Simulation summary

1. bilayer of H-MoSeTe (Se-Mo-Te from the bottom) on H-MoSeTe (Te-Mo-Se from the bottom) in AbA CbC stacking, sites labeled bottom to top, uppercase for anions and lowercase for cations: rev-vdW-DF2 (remark: not checked against measurements) interlayer shear mode of rigid layers 15.5 cm-1, interlayer breathing mode of rigid layers 25.9 cm-1